Calculated properties

Within vdW-DF3-opt2, the (101) surface of AgAlSe2 (silver aluminum selenide) [P42/m, No. 84] (slab thickness = 17.2 Å) is found to have an ionization potential (IP) of 6.09 eV.
IrRb4O4 [I4/m, No. 87] was studied in DFT (r2SCAN) (remark: not the ground state), where its net magnetic moment μ equals 0.33 μB per atom.
Within hybrid DFT (HSE06), the (110) surface of NiIrO4 [I41md, No. 109] (slab thickness = 8.8 Å) is found to have a maximum local spin moment of 1.153 Bohr magnetons.
Within DFT-PBEsol, Zn2Cd3SSe4 [R3m, No. 160] is found to have an isotropic shear modulus μ (Hill approximation) of 19.55 GPa, a Young's modulus (Voigt–Reuss–Hill average) of 52.71 GPa, a stiffness matrix element C11 of 87.14 GPa, a stiffness matrix element C12 of 42.68 GPa and a stiffness matrix element C13 of 39.87 GPa.
A neutral Cu-site vacancy in a sheet of CuI (copper(I) iodide) (36 atoms/cell) was studied in r2SCAN+D3(BJ)-ATM (remark: doubtful), where its WF equals 5.05 eV.
A 2D sheet of OsLi2Cl6 [R-3, No. 148] (2-layer stack) was studied in r2SCAN+rVV10, where its avg. NN distance r_NN equals 2.379 Å, its z_max − z_min of the atomic positions equals 8.400 Å and its mean spacing of neighbouring layers equals 5.712 Å.
A neutral Sn-site vacancy in Bi2SnBa2 [P4/mbm, No. 127] (30-atom simulation cell, with respect to the elemental phases) was studied in PET-OMAD-S (machine-learned potential), where its formation enthalpy equals 0.47 eV.
Within DFT (r2SCAN), Cu substituting for Ti in Ti2Rh [I4/mmm] (1 in 18) is found to have an average DOS within approximately ±0.4 eV of the Fermi level of 0.734 states/eV per atom.
Within PBEsol+DMFT, the (110) surface of La2Fe2P2N [C2/m] (3.5 Å film) is found to have a largest screened d-shell local moment in the paramagnetic phase of 0.894 Bohr magnetons, a largest instantaneous d-shell magnetic moment of 1.971 Bohr magnetons and a mass enhancement m*/m of 1.759.
Within DFT (r2SCAN), Bi2YbO4I [P4/mmm, No. 123] is found to have an average DOS within approximately ±0.4 eV of the Fermi level of 0.443 states/eV per atom.
Neutral antisite Mo on the Nb sublattice (next to 6 Nb and 2 W) in MoW3Nb3Ta [R3m, No. 160] (32-atom simulation cell, with respect to the elemental phases) was studied in MACE-MPA-0 (machine-learned potential), where its formation enthalpy equals -0.14 eV.
Within hybrid DFT (HSE06), the (110) surface of CaSrBa2 [P4mm, No. 99] (slab thickness = 13.5 Å) is found to have a WF of 2.54 eV.
TiSiNbGe3 [C2] was studied in PET-OMat-S (machine-learned potential), where its isotropic shear modulus μ (Hill approximation) equals 89.69 GPa, its Young's modulus (Voigt–Reuss–Hill average) equals 218.7 GPa, its Poisson's ratio (Voigt–Reuss–Hill average) equals 0.219, its isotropic aggregate V_P equals 6.085 km/s, its polycrystalline transverse sound velocity equals 3.650 km/s and its Debye temperature (elastic) equals 478.1 K.
A substitutional Si impurity at the N site in Al2NAs [P3m1, No. 156] (on 1 of 9 sublattice sites) was studied in SCAN, where its average DOS within approximately ±0.4 eV of the Fermi level equals 0.111 states/eV per atom.
A (100) thin film of SrS3 (strontium trisulfide) (approx. thickness 13 Å, Se instead of the outermost S) was studied in sX-LDA, where its calculated band gap E_g equals 1.89 eV.
Within DFT-PBEsol, the (001) surface of CdPbOCl2 [P21/c, No. 14] (slab thickness = 8.9 Å) is found to have an ionization potential (IP) of 6.46 eV.